crystal; space group; system; theory; remark; result
AuTlSb; Pna2_1; In replacing Tl (site 2 of 2), 1 out of 8; r2SCAN; -; near-Fermi-level density of states (DOS, window half-width ≈ 0.4 eV) 0.270 states/eV per atom
AgS2; Pa-3; -; HSE06; -; near-Fermi-level density of states (DOS, window half-width ≈ 0.4 eV) 0.376 states/eV per atom
AgCd; Pm-3m; Li substituting for Ag, 25% Li; rSCAN; -; near-Fermi-level density of states (DOS, window half-width ≈ 0.4 eV) 0.250 states/eV per atom
Sr2CuSi; R3m; neutral vacant Si site, supercell of 28 atoms; r2SCAN; -; near-Fermi-level density of states (DOS, window half-width ≈ 0.4 eV) 0.623 states/eV per atom
BaPtGa; P2_13; neutral Ba self-interstitial, supercell of 24 atoms; r2SCAN; -; near-Fermi-level density of states (DOS, window half-width ≈ 0.4 eV) 0.474 states/eV per atom
FeCo2Si2; Pmma; -; r2SCAN; -; "near-Fermi-level density of states (DOS, window half-width ≈ 0.4 eV) 0.586 states/eV per atom; spin polarisation of the electronic states near the Fermi level -18.07 %; largest local spin magnetic moment μ_spin 2.527 μB"
ScTiCu4In2; P4/mmm; neutral vacant Sc site, supercell of 32 atoms; PBEsol; -; near-Fermi-level density of states (DOS, window half-width ≈ 0.4 eV) 0.407 states/eV per atom
ordered Mg1.5Zn0.5In; P4/mmm; -; PBEsol; -; near-Fermi-level density of states (DOS, window half-width ≈ 0.4 eV) 0.388 states/eV per atom
Mg3TiRh4; P4/mmm; -; r2SCAN; -; near-Fermi-level density of states (DOS, window half-width ≈ 0.4 eV) 0.377 states/eV per atom
MgPd2Ga; Fm-3m; neutral vacant Ga site, supercell of 32 atoms; LDA; -; near-Fermi-level density of states (DOS, window half-width ≈ 0.4 eV) 0.422 states/eV per atom
Sr2Pt4Ga3Sn; P-4m2; -; LDA; -; near-Fermi-level density of states (DOS, window half-width ≈ 0.4 eV) 0.485 states/eV per atom
Co6AlSi; P4/mmm; neutral Co vacancy (next to 4 Al and 8 Co), 32-atom cell; HSE06; doubtful: the cells may be in different spin or electronic states, so their differences needn't come from the stated change; "near-Fermi-level density of states (DOS, window half-width ≈ 0.4 eV) 0.196 states/eV per atom; spin polarisation of the electronic states near the Fermi level 34.28 %; total spin moment per cell 36.75 μB; largest local spin magnetic moment μ_spin 2.112 μB"